compound	space group	method	bulk modulus [GPa]
Y4SbP2Bi	P4/mmm	PET-OMat-S (machine-learned potential)	67